{"compound": "BaSr2O3 (10-10) surface", "space_group": "P-3m1", "system": "6.4 Å film", "method": "PBE", "ionization energy [eV]": 1.27}
{"compound": "alpha-CsCl", "space_group": "Pm-3m", "system": "(110) surface, 8.6 Å film", "experiment": "CsCl (Pm-3m): ionisation energy 7.71 eV (photoelectric threshold)", "method": "TPSS", "ionization energy [eV]": 5.45}
{"compound": "CdSn5O6", "space_group": "Pmm2", "system": "two-dimensional (2D) nanosheet, 1 layer", "method": "r2SCAN+D3(BJ)", "remark": "doubtful", "ionization energy [eV]": 5.01}
{"compound": "MgSiN2", "system": "(110) film, about 10 Å thick (on the ordered crystal's own axes), with Be for the outermost Mg", "method": "PBE", "ionization energy [eV]": 6.27}
{"compound": "rutile GeO2", "space_group": "P42/mnm", "system": "(001) surface, 5.8 Å film", "method": "PBEsol", "ionization energy [eV]": 8.16}
{"compound": "InGaSb2", "space_group": "P3m1", "system": "(11-20) surface, 8.9 Å film", "method": "PBEsol", "ionization energy [eV]": 4.78}
{"compound": "B3 aluminum antimonide (110) surface", "system": "10.9 Å film", "experiment": "ionisation energy 5.22 eV (single crystal, (110) face, 2e+17 carriers per cm³, 300 K, p-type, photoemission threshold)", "method": "LAK", "ionization energy [eV]": 5.01}
{"compound": "InAl2P2As", "space_group": "Imm2", "system": "(100) surface, 8.0 Å film", "method": "PBEsol", "ionization energy [eV]": 5.45}